Compound; Symmetry; Functional; E_f [eV per atom]; experiment
cotunnite-type CaH2; Pnma, no. 62; r²SCAN; -0.67; formation enthalpy = -45.1 kcal/mol (orthorhombic, C29 type)
wulfenite (MoO4Pb); I41/a, no. 88; r²SCAN; -1.97; formation enthalpy = -1051.9 kJ/mol (wulfenite, 298.15 K)